First-principles data

[rev-vdW-DF2] SiO2(101) (α-cristobalite, 4.9 single silanols/nm²), band of the Si-O stretch of OH bonded to Si (mixed with the motion of the slab's own bonds; 3 modes per cell) at the reacting site after the step O-HfCl3* + O → O-HfOCl2* + Cl (earlier: HfCl4 binds at O-H and loses Cl as HCl), cell area 1.6 nm² (remark: the product may have lower forms): mean length of the stretching bonds = 1.626 Å